Calculated properties

Task: estimate the r²SCAN+rVV10 with HSE06 band edges result for P-3m1 erbium oxyselenide (0001) covered by P42/mnm iron(II) fluoride (001) (remark: 4f levels left out).
Answer: valence band discontinuity ΔE_v (positive if higher in FeF2) -0.478 eV and conduction band discontinuity ΔE_c (positive if higher in FeF2) 0.258 eV

Task: estimate the r²SCAN+rVV10 result for Fm-3m Ag(111) on P-1 Bi4O7(110) (remark: this method failed a lab check: work of separation).
Answer: W_sep 0.720 J m-2